Computed values

formula, space group, case, method, bulk density of states at the Fermi level [states/(eV atom)]
ZrAl₃, I4/mmm, "ZrAl3 prototype, tI16", PBEsol on rescaled r²SCAN geometries, 0.256